formula & symmetry & case & theory & remark & result \\
\hline
NbZr$_3$Hf$_2$N$_6$ & P$\bar{6}$m2 & - & GGA-PBEsol & - & frequency of the lowest Γ-point optical mode (negative values denote imaginary frequencies) 66.70 1/cm; e-ph resistivity at 300 K (I ∥ ab) 58.73 micro-ohm cm; c-axis electron-phonon resistivity at 300 K 17.06 micro-ohm cm; λ$_{ep}$ 0.503; electronic MFP λ$_e$ (T = 300 K) 5.628 nm \\
Sn$_3$SSe$_2$ & C2/m & using the Pb$_3$SSe$_2$ cell parameters & GGA-PBEsol & - & calculated bandgap 0.0 eV \\
HgCd$_2$S$_3$ & P6$_3$mc & - & PET-MAD-S 1.6 (machine-learned potential) & - & directionally averaged lattice thermal conductivity κ$_L$ at 300 K 1.794 W/m·K; in-plane (⊥ c) lattice thermal conductivity at 300 K 2.120 W/m·K; κ$_{ph}$ ∥ c at 300 K 1.142 W/m·K; mean κ$_{lat}$ of the monoisotopic crystal at T = 300 K 1.826 W/m·K \\
TiSi$_3$C$_4$ & P3m1 & at 2.5 GPa & GGA-PBEsol & without LO-TO splitting & maximum zone-center phonon frequency (no LO-TO splitting) 866 1/cm \\